First-principles data

B2GP-PLYP-D3(BJ)//ωB97X-D3(BJ) run on gas-phase dissociation SiH3Et → SiH2Et + H (remark: not checked against measurements) finished: D_0 = 3.84 eV
B2GP-PLYP-D3(BJ)//ωB97X-D3(BJ) run on dissociation of WF2Cl into WFCl and F in the gas phase (remark: not checked against measurements; a ground state's spin is unsure) finished: D_0 = 5.46 eV
B2GP-PLYP-D3(BJ)//ωB97X-D3(BJ) run on gas-phase Mo(CO)2(N2) fragmentation yielding Mo(CO)(N2) and CO (remark: not checked against measurements; a ground state's spin is unsure) finished: D_0 = 2.79 eV
CCSD(T)//ωB97X-D3(BJ) run on dissociation of OsOF2 into OsOF and F in the gas phase (remark: not checked against measurements; some of this molecule's thresholds have a large triples correction) finished: D_0 = 4.75 eV
B2GP-PLYP-D3(BJ)//ωB97X-D3(BJ) run on the gas-phase dissociation BMe3(NMe3) → BMe3 + NMe3 (remark: not checked against measurements) finished: D_0 = 0.63 eV
PBE0-D3(BJ)//ωB97X-D3(BJ) run on the gas-phase dissociation PF2Br → PFBr + F (remark: not checked against measurements) finished: D_0 = 5.06 eV
PBE0-D3(BJ)//ωB97X-D3(BJ) run on gas-phase dissociation Ti(OtBu)2 → Ti(OtBu) + OtBu (remark: not checked against measurements; a ground state's spin is unsure) finished: D_0 = 5.08 eV
B2GP-PLYP-D3(BJ)//ωB97X-D3(BJ) run on gas-phase dissociation BMe(NH2)2 → BMe(NH2) + NH2 (remark: not checked against measurements) finished: D_0 = 5.39 eV
PBE0-D3(BJ)//ωB97X-D3(BJ) run on gas-phase dissociation SiHMe(OEt) → SiH(OEt) + CH3 (remark: not checked against measurements) finished: D_0 = 2.38 eV
r2SCAN-D4//ωB97X-D3(BJ) run on gas-phase dissociation MoOCl(NEtMe) → MoCl(NEtMe) + O (remark: not checked against measurements; a ground state's spin is unsure) finished: D_0 = 6.66 eV
CCSD(T)//ωB97X-D3(BJ) run on dissociation of TiHF2 into TiHF and F in the gas phase (remark: not checked against measurements) finished: D_0 = 6.55 eV
r2SCAN-D4//ωB97X-D3(BJ) run on the gas-phase dissociation Ge(O)Me2 → Ge(O)Me + CH3 (remark: not checked against measurements) finished: D_0 = 2.58 eV
ωB97M-V//ωB97X-D3(BJ) run on gas-phase dissociation CF3C≡CF → CF3 + C2F, parent molecule: tetrafluoropropyne (remark: not checked against measurements) finished: D_0 = 5.36 eV
CCSD(T)//ωB97X-D3(BJ) run on dissociation of C2H3 into CH2C and H in the gas phase, parent molecule: vinyl radical (remark: not checked against measurements) finished: D_0 = 3.34 eV
B2GP-PLYP-D3(BJ)//ωB97X-D3(BJ) run on gas-phase dissociation Si(nPr)Cl → SiCl + nPr (remark: not checked against measurements) finished: D_0 = 2.91 eV
PBE0-D3(BJ)//ωB97X-D3(BJ) run on gas-phase dissociation AlCl(NHMe) → Al(NHMe) + Cl (remark: not checked against measurements) finished: D_0 = 3.45 eV